DFT results

crystal & symmetry & functional & atomic volume [Å^3/atom] \\
\hline
CoTa₈Si₃ & Cmme & r2SCAN & 16 \\
Mn₄MgSm₂Ca₂As₄O₄ & I4/mmm & r2SCAN & 17 \\
AlRe₆Zr₆Si₅ & P6̄2m & PBEsol & 16 \\
Nb6AuIn & Pm-3 & r2SCAN & 18 \\